Q: What does MS-PBEl give for SrHOCl (No. 186) (+2.25% biaxial strain in the (11-20) plane)?
A: The computed bandgap energy is 5.60 eV.

Task: estimate the rev-vdW-DF2 result for ordered VSe0.25Te1.75 (No. 156).
Answer: magnetization M 0.29 μB/atom

Q: What does r²SCAN give for In2AlAsSb2 (No. 22) (+1% uniaxial strain along [001])?
A: The first-shell In bond distance (max.) is 3.140 Å and the average strain perpendicular to the loading direction is -0.240 %.

Task: estimate the SCAN+rVV10 result for SnO (No. 29) (+1.5% uniaxial strain along [100]).
Answer: hole eff. mass (directional harmonic avg.) 0.834 m_e, median photon energy hν for optical transitions 4.476 eV, strain energy per atom 0.463 meV atom⁻¹ and σ_uniaxial (tensile > 0) 0.671 GPa

Task: estimate the HSE result for AgAlSiTe4 (No. 82) (+0.8% uniaxial strain along [001]).
Answer: computed bandgap energy 1.97 eV

Q: What does GGA-PBEsol give for Mg3IrO6 (No. 148)?
A: The E_f is -1.93 eV per atom.

Task: estimate the GGA-PBEsol result for GaSb (Fm-3m).
Answer: density of states within about 0.2 eV of the Fermi energy 0.552 states/eV per atom, average vF 11.70 10⁵ m/s, Hill-averaged shear modulus GH 20.98 GPa, Young's modulus (Voigt–Reuss–Hill average) 56.86 GPa, elastic modulus C11 139.9 GPa and elastic modulus C12 28.15 GPa
Measurements on GaSb (F-43m) find a Young's modulus of 85 GPa (polycrystal, 298 K). Measurements on GaSb (phase not stated) find a shear modulus of 34.2 GPa (isotropic average).

Q: What does HSE give for RhNi2Cu2Al5 (No. 99)?
A: The density of states within about 0.2 eV of the Fermi energy is 0.233 states/eV per atom.

Task: estimate the r²SCAN result for Ti3FeRh2 (No. 123).
Answer: E_f -0.61 eV per atom

Task: estimate the PET-OMat-S (machine-learned potential) result for MnNiZn6 (I4/mmm) (at 12 GPa) (remark: doubtful).
Answer: volume per atom 12.2 Å3/atom

Q: What does HSE give for Ba3SrW2O6F8 (No. 1)?
A: The computed direct gap Eg,dir is 5.292 eV.

Task: estimate the GGA-PBEsol result for CaTiO3 (No. 87) (remark: doubtful).
Answer: hole eff. mass (directional harmonic avg.) 3.953 m_e